First-principles data

* β-Ga2O3, hafnium–oxygen complex (Hf_Ga–O_i), charge +1, on the Ga site with 6 O at 1.94 to 2.07 Å and the O site with 3 Ga at 1.84 to 1.94 Å, atom: Ga with 5 O at 1.82 to 2.05 Å, 2.1 Å from the defect: HSE06 ΔSCF on r²SCAN geometries (remark: such values missed their lab check, which had only other elements) Ga 2p XPS chemical shift vs. the equivalent site in the defect-free crystal 0.81 eV, Ga 2p core-level binding energy shift relative to the average over Ga sites in the perfect crystal 0.85 eV
* In-Ga-Zn oxide (amorphous, 1:4:1 metal atomic ratio), Ga atom (neighbours O at 1.84, 1.85 and 1.99 Å; H at 1.56 Å; nearest metal Ga at 2.99 Å; 1.56 Å from the defect) at an O vacancy holding two H (charge 0; as two H on metals; the missing O was bonded to 2 Ga and 1 Zn; nearest metals Ga at 1.8 Å, Ga at 2.4 Å, Zn at 2.6 Å, Ga at 3.0 Å and Ga at 3.6 Å): LAK ΔSCF on r²SCAN geometries (remark: not checked against measurements; a learned potential made the glass; includes a lasting rearrangement of the glass) ΔEB(Ga 2p) with respect to the pristine-film Ga average -0.33 eV
* amorphous InGaZnO4 capped with amorphous Al2O3, Ga atom (bonded to 4 O at 1.80 to 2.01 Å and 1 F at 2.04 Å; bonded to the added F; 5.3 Å into the amorphous InGaZnO4 from the interface) at an O vacancy with added F (charge +1; 6.3 Å into the amorphous InGaZnO4 from the interface) in a stack: r²SCAN ΔSCF on HSE06 geometries (remark: atoms' shifts narrowly missed their lab check; one small model of the interface) Ga 2p core-level shift (CLS) referenced to the same atom in the defect-free cell 0.56 eV
* fully strained Al0.25Ga0.75N on (0001) GaN, Ga atom (bonded to 1 H at 1.84 Å and 4 N at 1.97 to 2.04 Å; bonded to the added H; 4.2 Å into the Al0.25Ga0.75N from the interface at the Ga face (0001) of GaN) at interstitial H (charge -1; 4.8 Å into the Al0.25Ga0.75N from the interface at the Ga face (0001) of GaN) in a stack: PBEsol ΔSCF on HSE06 geometries (remark: atoms' shifts narrowly missed their lab check; one small model of the interface; the alloy is an ordered stand-in; includes this model's interface dipole) Ga 2p XPS chemical shift relative to the average binding energy inside defect-free GaN -0.56 eV, Ga 2p ΔBE (initial-state part, ref. mean BE inside GaN without the defect) -0.59 eV, core-hole relaxation part of the Ga 2p chemical shift with respect to the mean line inside the defect-free GaN 0.03 eV
* zinc-blende GaP (F-43m), Zr on Ga's site, charge +1, atom: Ga with 4 P at 2.35 to 2.38 Å, 3.9 Å from the defect: PBEsol ΔSCF on r²SCAN geometries (remark: such values missed their lab check, which had only other elements; one k-point can split like atoms by about 0.3 eV) change in gallium 2p binding energy from its perfect-crystal value 0.31 eV
* amorphous In-Ga oxide (In:Ga = 1:5), Ga atom (neighbours O at 1.82, 1.82, 1.84 and 1.89 Å; nearest metal Ga at 3.15 Å), defect-free, quenched sample 6: r²SCAN ΔSCF (remark: not checked against measurements; a learned potential made the glass) ΔEB(Ga 2p) with respect to the pristine-film Ga average 0.12 eV
* amorphous Ga-Zn mixed oxide with a molar Ga-to-Zn ratio of 1:1, Ga atom (neighbours O at 1.82, 1.82, 1.84 and 1.89 Å; nearest metal Ga at 3.03 Å), defect-free, quenched sample 5: HSE06 ΔSCF on r²SCAN geometries (remark: not checked against measurements; a learned potential made the glass) ΔEB(Ga 2p) with respect to the pristine-film Ga average 0.07 eV
* reduced-density amorphous InGaZnO4 (ρ = 5.53 g cm⁻³), nearest metal to an H on metal at an O vacancy holding one H (charge -1; with two electrons trapped on metals): HSE06 ΔSCF on r²SCAN geometries (remark: not checked against measurements; a learned potential made the glass; without the cell's charged background, about 0.2 eV higher per unit of positive charge; some sites may ionize in a larger cell; some sites aren't minima in HSE06; some sites include a lasting rearrangement of the glass; most sites are probably less stable than at charge +1) mean shift in Ga 2p core-electron binding energy (ΔCEBE) across 15 sites where the atom is gallium, measured from that element's average in the defect-free film -0.05 eV, Ga 2p XPS binding-energy shift from the element's average in the defect-free film (lowest of 15 sites occupied by Ga) -0.47 eV, Eb(Ga 2p, highest of 15 Ga sites) − Eb(Ga 2p, defect-free film mean) 0.89 eV